Calculated properties

At the r²SCAN level, Ni_{Pt} in A15 Nb3Pt (space group Pm-3n) (12.5% Ni substitution) (remark: doubtful: the average over energy may be far from the value at the Fermi level itself, and can even change the other way) shows a D(E) averaged from about 0.4 eV below to about 0.4 eV above E_F of 1.049 states/eV per atom.
At the r²SCAN level, Pb_{Si} in CaIrAl4Si2 (space group P4/mmm) (1-in-8 replacement) shows a D(E) averaged from about 0.4 eV below to about 0.4 eV above E_F of 0.206 states/eV per atom.
According to mTASK, neutral F_{i} in W2Re2SSe7 (space group P1) (calculated in a cell of 24 atoms) has a D(E) averaged from about 0.4 eV below to about 0.4 eV above E_F of 0.279 states/eV per atom.
At the HSE level, Mg_{Hf} in CdI2-type hafnium(IV) telluride (25% Mg substitution) shows a D(E) averaged from about 0.4 eV below to about 0.4 eV above E_F of 0.400 states/eV per atom.
At the r²SCAN+SOC level, Pd5Au2Cu (space group Pbam) shows a D(E) averaged from about 0.4 eV below to about 0.4 eV above E_F of 0.993 states/eV per atom.
At the r²SCAN level, Mn_{Nb} in Ti2NbRu6Al3 (space group P-3m1) (1-in-4 replacement) shows a D(E) averaged from about 0.4 eV below to about 0.4 eV above E_F of 0.687 states/eV per atom, a spin polarization around the Fermi energy of -0.59 % and a largest single-site spin moment (m_max) of 3.131 Bohr magnetons.
At the r²SCAN+SOC level, Bi_{Te} (site 1 of 4) in PtSTe (space group Pm) (1-in-8 replacement) shows a D(E) averaged from about 0.4 eV below to about 0.4 eV above E_F of 0.248 states/eV per atom.
At the GGA-PBEsol level, Au substituting for Si in B20 NiSi (space group P213) (1 in 16) shows a D(E) averaged from about 0.4 eV below to about 0.4 eV above E_F of 0.337 states/eV per atom.